{"compound": "HfO2", "space_group": "Pca21", "system": "interstitial Co, with the pure elements as reservoirs", "method": "r²SCAN with HSE06 band edges", "remark": "a lower state may be missing; not checked against measurements", "formation energy with the Fermi level at midgap [eV]": 3.22, "stable charge state q at midgap EF [e]": 1}
{"compound": "gas-phase ion-pair formation e⁻ + 2-C5F8 → C2F5⁺ + CF3CC⁻ + e⁻", "system": "parent molecule: octafluoro-2-pentyne", "method": "B2GP-PLYP-D3(BJ)//ωB97X-D3(BJ)", "remark": "not checked against measurements", "Eth (thermochemical, 0 K) [eV]": 10.49}
{"compound": "neutral Fe atom interacting with a neutral Ga atom in vacuum", "system": "pair energy minus the sum of the isolated-atom energies, lowest state found", "method": "scalar-relativistic PBE0", "remark": "not checked against measurements", "energy relative to the separated atoms at R = 0.6 Å [eV]": 677.3, "energy relative to the separated atoms at R = 0.7 Å [eV]": 400.1, "energy relative to the separated atoms at R = 0.8 Å [eV]": 245.8, "energy relative to the separated atoms at R = 0.9 Å [eV]": 151.2, "energy relative to the separated atoms at R = 1 Å [eV]": 93.41, "energy relative to the separated atoms at R = 1.1 Å [eV]": 58.70}
{"compound": "amorphous SiO2 with 4.1 Si-CH3 per nm²", "system": "O atom (in a molecule with no bond to the surface; bonded to C and Si; one of 3 alike) of intact adsorbed Si(nPr)(OMe)3, coverage 0.69 per nm²", "method": "r²SCAN on r²SCAN+rVV10 geometries", "remark": "one small patch, and a learned potential made the glass", "ground-state Bader charge of O [e]": -1.38, "Bader charge on core-ionised O, counting the hole's positive charge [e]": -0.77, "change in adsorbate Bader electron population from the ground state to the core-hole state (overestimates electron transfer)": 0.04, "max–min spread in initial-state O 1s chemical shifts among like atoms [eV]": 0.12}
{"compound": "gas-phase dissociative electron attachment e⁻ + SeH(SMe) → SeH + SMe⁻", "method": "r²SCAN-D4//ωB97X-D3(BJ)", "remark": "not checked against measurements", "Eth (thermochemical, 0 K) [eV]": 0.61}
{"compound": "neutral Y atom interacting with a neutral Te atom in vacuum", "system": "lowest-lying state found, classical elastic scattering, repulsive part of the interaction, vs. relative kinetic energy", "method": "scalar-relativistic CCSD(T)", "remark": "not checked against measurements; less sure, as one determinant describes the pair poorly", "σm at 100 eV [Å²]": 5.72, "σm at 300 eV [Å²]": 3.49, "σm at 1000 eV [Å²]": 1.89, "σm at 3000 eV [Å²]": 1.00}
{"compound": "MoH adsorbed on the Si-terminated Mo3Si(110) surface", "method": "optB88-vdW//rev-vdW-DF2", "remark": "the same calculation in rev-vdW-DF2 missed its lab check", "formation energy referenced to solid molybdenum and H2 gas [eV]": 0.80}
{"compound": "bare AlN(10-10)", "system": "surface N atom (bonded to 2 Al, and to C of the adsorbate; 0.1 Å above the adsorbate-free surface's top heavy atom) beside reacted CF2 (split into CF (on Al and N) and F (on Al)), coverage 1.08 per nm²", "method": "r²SCAN+rVV10", "remark": "other products may be lower", "minimum N–Al bond length [Å]": 1.91, "longest N–Al bond length [Å]": 1.92, "substrate–adsorbate bond distance d(N–C) [Å]": 1.28}